DFT results

compound & space group & system & functional & remark & result \\
\hline
hexagonal Ru & #194 & freestanding 1.07 nm (0001) film, 5-atomic-layer slab, ordered O adsorption on the top side at a coverage of 7.9 × 10¹⁴ atoms/cm² & PBEsol on rescaled r2SCAN geometries & - & Fermi-level DOS normalized per conductor atom 0.931 states/(eV atom) \\
cubic RuAl & #221 & isolated [100] nanowire with a diameter of 0.82 nm, made, 12 atoms per unit cell, composition Al6Ru6 & PBEsol on rescaled r2SCAN geometries & functionals differ widely on its moments & g(E_F), electronic density of states per atom at the Fermi level 0.990 states/(eV atom) \\